DFT results

Compound & Symmetry & Case & Method & Remark & Result & experiment \\
\hline
an O vacancy with added N near the interface of amorphous ZrO2 on amorphous SiO2 & - & 1.2 Å into the amorphous ZrO2 from interface 1 & r2SCAN meta-GGA & one site in one model; shallow levels aren't counted; the defect moves or rebonds away from this site; includes a wider rearrangement of the stack; a more oxidized form may be more stable & q(EF = E_VBM), a-ZrO2 5 e; stable charge q with the Fermi energy at the amorphous ZrO2 conduction-band edge -1 e & - \\
RuO2/o-Hf0.5Zr0.5O2/RuO2 stack in short circuit ((001)-oriented Pca2_1 film, O-terminated (100) electrodes) & - & 8 cation planes thick, ordered alloy, rutile RuO2 strained to fit the film, abrupt single-domain model, polarization counted from cubic fluorite, polarized from bottom to top, with one O moved from the film's outermost layer into the electrode at the top interface, one per 79 Å², neutral cell & RPBE on r²SCAN+rVV10 geometries & the same calculation in r2SCAN+rVV10 missed its lab check; the film became distorted at an interface & energy change on moving that oxygen atom into the electrode 4.58 eV & - \\
amorphous 1:1:2 indium-gallium-zinc oxide & - & O atom (neighbours Zn at 1.89 Å (which has 4 O), Ga at 1.92 Å (4 O), Ga at 1.95 Å (4 O), Zn at 2.09 Å (4 O)), quenched structure 6, no defects, broadening of 1 eV, energy axis shifted so the ZnO peak matches experiment & r²SCAN with half a core hole & such values missed their lab check; a learned potential made the glass & O K-edge absorption threshold (taken at a cross-section of 0.25 Mb) 533.06 eV; centre of gravity of the oxygen K-edge X-ray absorption spectrum over 528–548 eV 539.19 eV; position of the 1st of 2 absorption peaks at the O K edge 535.3 eV; energy of the 2nd of 2 maxima in the oxygen K-edge X-ray absorption spectrum 537.2 eV & - \\
baddeleyite-type HfO2 & - & defect pair of substitutional Ca on the Hf site and substitutional F on the O site, charge 0, spin 1/2, on the O site with 3 Hf at a mean 2.08 Å, about C1 symmetry, nucleus: O with 2 Hf at 2.04 to 2.12 Å, 1 O at 2.13 Å and 1 Ca at 2.35 Å, with the most spin & PBEsol on HSE06 geometries & this charge is never the stable one & a_iso(¹⁷O) -29.8 MHz; ¹⁷O anisotropic hfi parameter (A∥ − a)/2 -78.5 MHz; ¹⁷O CQ -8.12 MHz; spin density integrated over the atom's Voronoi cell 0.508 electrons & - \\
alpha-quartz SiO2 & P3221 & Os on Si's site, charge -1, spin 3/2, about C2 symmetry, nucleus: O with 2 Si at 1.61 to 1.63 Å, 3.47 Å from the atom with the most spin, mean of 2 alike & PBEsol on HSE06 geometries & - & a_iso(¹⁷O) 0.62 MHz; ¹⁷O anisotropic hfi parameter (A∥ − a)/2 -0.21 MHz; ¹⁷O CQ -5.51 MHz; spin density integrated over the atom's Voronoi cell 0.001 electrons & - \\
Pt(331) slab & Fm-3m & unreconstructed (111) vicinal & GGA-PBEsol & not checked against measurements & surface energy per unit area 2.11 J m⁻² & Pt (Fm-3m): mean surface energy = 2.28 J/m² (solid at melting point) \\
bulk ScF3 & Pm-3m & etch reaction ScF3(s) + 2 Hacnac(g) → ScF(acnac)2(g) + 2 HF(g) (acnac = 4-iminopent-2-en-2-olate) & HSE06-D3(BJ)//r²SCAN+rVV10 & only r2SCAN+rVV10 has a lab check's verdict & ΔE_overall per atom removed 2.98 eV & - \\
clean m-ZrO2(-111) & - & surface O atom (bonded to 2 Zr, and to C of the adsorbate; 0.1 Å above the adsorbate-free surface's top heavy atom) beside intact adsorbed CO2, θ = 0.75 nm⁻² & r²SCAN+rVV10 & - & shortest O–Zr bond length 2.16 Å; largest bond length d(O–Zr) 2.32 Å; O(surface)-C(adsorbate) bond distance 1.33 Å & - \\